Formula	Space group	Case	Method	Remark	Result
W	Im-3m	La on W's site	r2SCAN meta-GGA	not checked against measurements; may not be converged with the cell's size	solution energy (against bulk La) 4.51 eV
RuTi	Pm-3m	Mg on Ru's site, rich limits set by the pure elements or spontaneous vacancies, ignoring other compounds	r2SCAN meta-GGA	not checked against measurements	solution energy (Ru-rich, Mg from bulk Mg) 2.36 eV; solution energy (Ti-rich, Mg from bulk Mg) 0.66 eV
orthorhombic molybdenum carbide (Mo2C)	Pbcn	Li at an interstitial site (Li_i)	optB86b-vdW on r2SCAN geometries	not checked against measurements	solution energy (against bulk Li) 2.88 eV
hexagonal molybdenum phosphide (MoP)	P-6m2	bound B–vacancy pair, with the vacancy on the Mo site,, B with 3 P and 3 Mo neighbors, incl. vacancy formation, μ_B from α-rhombohedral B, μ_Mo from pure Mo	RPBE on rescaled r2SCAN geometries	not checked against measurements	solution energy (without zero-point energy) 3.69 eV
cubic tungsten nitride (WN)	Pm-3m	N-site Rh (Rh_N)	PBEsol on r2SCAN geometries	not checked against measurements	solution energy (against bulk Rh and N2) 3.82 eV
amorphous phase of Al3O3N	-	one triplet O2 molecule, most stable site in a single supercell, center 2.43 Å from the nearest unperturbed host atom, shortest guest–host distance d(O–O) = 2.54 Å	r2SCAN+rVV10	not checked against measurements; a learned potential made the glass; bonds of the glass change; the search can miss sites where the gas takes an electron or reacts	solution energy (from the free gas, negative if bound) 0.70 eV; zero-point correction to the solution energy 0.05 eV
additional rhodium atom in an a-C:H matrix with 36 atomic percent hydrogen	-	net charge -1, Fermi energy at midgap, cell average over ground-state sites	HSE06 on r2SCAN geometries	not checked against measurements; the glass is a bond-switching model; the glass settled further in some cells	solution energy (against a free Rh atom) -2.40 eV
WSi2	I4/mmm	Cl trapped at a vacancy of Si, Cl next to 5 W and 5 Si, including the vacancy's formation, Cl taken from HCl with release of H2, removed Si referred to the pure element	r2SCAN+rVV10 on rescaled r2SCAN geometries	not checked against measurements; vacancy energies converge slowly with the cell's size in this crystal	solution energy (without zero-point energy) 4.97 eV; solution energy (with zero-point energy from r2SCAN) 4.97 eV